{"formula": "CaLaRh2As2", "sg": "Imm2", "xc": "r²SCAN", "field gradient Vzz (Ca) [×10²¹ V/m²]": -0.52, "field gradient's asymmetry (Ca)": 0.03, "quadrupole coupling size (Ca) [MHz]": 0.513, "highest NQR line (Ca) [MHz]": 0.110, "field gradient Vzz (La) [×10²¹ V/m²]": 2.51, "field gradient's asymmetry (La)": 0.09}
{"formula": "BaSrPdO3", "sg": "Imm2", "xc": "r²SCAN", "field gradient Vzz (Ba) [×10²¹ V/m²]": 3.02, "field gradient's asymmetry (Ba)": 0.23, "quadrupole coupling size (Ba) [MHz]": 17.2, "highest NQR line (Ba) [MHz]": 8.69, "field gradient Vzz (Sr) [×10²¹ V/m²]": 3.51, "field gradient's asymmetry (Sr)": 0.73}
{"formula": "BABF", "sg": "P-62c", "xc": "r²SCAN", "field gradient Vzz (O) [×10²¹ V/m²]": 6.52, "field gradient's asymmetry (O)": 0.29, "quadrupole coupling size (O) [MHz]": 4.03, "highest NQR line (O) [MHz]": 1.19, "field gradient Vzz (F) [×10²¹ V/m²]": 4.66, "field gradient's asymmetry (F)": 0.00}
{"formula": "Na3Ce2MnSe6", "sg": "C2/m", "xc": "r2SCAN+rVV10", "field gradient Vzz (Mn) [×10²¹ V/m²]": 0.38, "field gradient's asymmetry (Mn)": 0.17, "quadrupole coupling size (Mn) [MHz]": 3.04, "highest NQR line (Mn) [MHz]": 0.908}
{"formula": "Gd2CCl", "sg": "R-3m", "xc": "r²SCAN", "field gradient Vzz (Cl) [×10²¹ V/m²]": 2.27, "field gradient's asymmetry (Cl)": 0.00, "quadrupole coupling size (Cl) [MHz]": 4.49, "highest NQR line (Cl) [MHz]": 2.24}
{"formula": "C10H12CdN2O8S2", "sg": "P21/c", "xc": "r2SCAN+rVV10", "field gradient Vzz (S) [×10²¹ V/m²]": 0.83, "field gradient's asymmetry (S)": 0.50, "quadrupole coupling size (S) [MHz]": 1.40, "highest NQR line (S) [MHz]": 0.727}
{"formula": "LiCeNi4", "sg": "F-43m", "xc": "r²SCAN", "field gradient Vzz (Li) [×10²¹ V/m²]": 0.00, "field gradient Vzz (Ce) [×10²¹ V/m²]": 0.00, "field gradient Vzz (Ni) [×10²¹ V/m²]": -4.40, "field gradient's asymmetry (Ni)": 0.00, "quadrupole coupling size (Ni) [MHz]": 17.2, "highest NQR line (Ni) [MHz]": 8.62}
{"formula": "pyrite-type NiAs2", "sg": "Pa-3", "xc": "r²SCAN", "field gradient Vzz (Ni) [×10²¹ V/m²]": -2.67, "field gradient's asymmetry (Ni)": 0.00, "quadrupole coupling size (Ni) [MHz]": 10.4, "highest NQR line (Ni) [MHz]": 5.22, "field gradient Vzz (As) [×10²¹ V/m²]": 6.45, "field gradient's asymmetry (As)": 0.00}